Computed values

Q: What does r2SCAN give for GaPtZrMg (No. 216) (remark: metallic, and in good metals electrons carry most of the heat)?
A: The bulk/shear modulus ratio is 3.84, the longitudinal sound velocity is 4.36 km/s, the shear-wave speed cs is 1.92 km/s, the Debye sound velocity vD is 2.16 km/s, the characteristic Debye temperature Θ is 248 K and the minimum phonon thermal conductivity is 0.67 W/m-K.